crystal & symmetry & theory & free-carrier plasma frequency [eV] & RMS Fermi velocity [×10⁵ m/s] & ρλ [×10⁻¹⁶ Ω m²] & minimum plasma energy ħω_p [eV] & maximum plasma energy ħω_p [eV] & product of bulk resistivity and mean free path (ρ_0λ) along the optimal axis [×10⁻¹⁶ Ω m²] \\
\hline
Mg4PtGa3 & Pmm2 & DFT-r2SCAN & 5.72 & 8.78 & 14.3 & 3.50 & 7.01 & 10.9 \\
AgGa₄Al₇ & P3̄m1, No. 164 & DFT-r2SCAN & 9.12 & 11.8 & 7.53 & 8.58 & 9.38 & 7.04 \\
PtZnGa₂ & Cmcm, No. 63 & DFT-r2SCAN & 5.30 & 8.02 & 15.0 & 4.48 & 5.75 & 13.5 \\
Ca2RhSn2 & C2/m & DFT-r2SCAN & 3.18 & 4.04 & 21.7 & 2.20 & 4.23 & 13.2 \\